Au at the Σ9 symmetric tilt boundary with GB plane (114) and tilt axis [1-10] in bcc Mo, substituting for Mo 1.5 Å from the boundary plane, one solute atom per 0.84 nm² by r2SCAN meta-GGA (remark: this method missed its lab check) -> dopant or impurity segregation energy, bulk Mo substitutional site as zero (negative if trapped) -0.85 eV
In2O3 in the amorphous state, reaction In-O + H2O → In-OH + H-O of one molecule with one In-O bond, at one 2.19 Å bond picked as typical, with the attacked In bonded to 6 O, and the leaving O to 4 In at angles of 98°, 106° and 108° to the bond, before the molecule comes by r²SCAN+rVV10 (remark: a learned potential made the glass) -> Bader charge on the attacked In atom 1.96 e, Bader charge of the leaving oxygen -1.28 e